DFT results

## 4H-SiC [P6₃mc, hexagonal], interstitial tantalum, 4H phase, 1 × 10^20 cm^-3 of defects with charge +3, ignoring scattering by free carriers, mean over crystal directions
PBEsol (partly with r2SCAN force constants) + T-matrix and Boltzmann transport results
remark: the same calculation in r2SCAN missed its lab check on dopants that give free carriers; the defect's scattering is probably a little low; from a small supercell, whose images affect the defect strongly
lattice thermal conductivity at 300 K with defect scattering from force-constant changes only (defect mass neglected): 194 W/m·K

## InN, carbon replacing indium, defect charge +1, C in a relaxed off-site position, scattering by free carriers excluded, 1e20 defects per cm³
PBEsol (partly with r2SCAN force constants) + T-matrix and Boltzmann transport results
remark: the same calculation in r2SCAN missed its lab check on dopants that give free carriers; the defect's scattering is probably a little low; from a small supercell, whose images affect the defect strongly; the host's gap nearly or wholly closes in this functional
κ_lat perpendicular to c at 300 K: 23.1 W/m·K
κph(300 K) along c: 28.7 W/m·K